Simulation summary

F-substituted β-Si$_{3}$N$_{4}$(0001) (6.0 F/nm² and 6.0 NH/nm² before substitution, 2.0 N/nm² removed, 3 F added per N removed) (surface unit cell of 1.50 nm²) was studied in r²SCAN+rVV10 (remark: a rebuilt layer, which a real surface needn't reach; from a provisional projection), where its ⟨ICOHP⟩ of intact Si–N back bonds, before modification, surface Si sites taking up 1 added F equals -8.06 eV and its mean ICOHP of the intact Si–N back bonds after modification, for surface Si bonded to 1 added F equals -8.35 eV.